crystal & case & theory & remark & result \\
\hline
a C dangling bond (backed by three C, a C on a Si site of the top layer) with added NH2 near the interface of SiO2 on the polar faces of 4H-SiC (model 4) & 1.1 Å into the 4H-SiC from interface 1, the Si face, (0001), of 4H-SiC against SiO2 & DFT-HSE06 & one site in one model; a lower structure may be missing; the defect moves or rebonds away from this site; its depth differs with its charge; this method missed its lab check & +1/0 trap level above the valence band edge of 4H-SiC 0.58 eV \\
interstitial C defect in the near-interface region of an Al$_2$O$_3$/4H-SiC(0001) stack & 1.0 Å into the amorphous Al2O3 from interface 1, the Si face, (0001), of 4H-SiC against Al2O3, bonded to 1 O + 1 Si at charge +2, bonded to 1 Al + 1 H + 1 O + 1 Si at charge -2 & HISS & one site in one model; includes a wider rearrangement of the stack; the defect moves or rebonds away from this site; not converged with the cell's size; the same calculation in HSE06 missed its lab check & -1/-2 trap level above the valence band edge of 4H-SiC 3.28 eV \\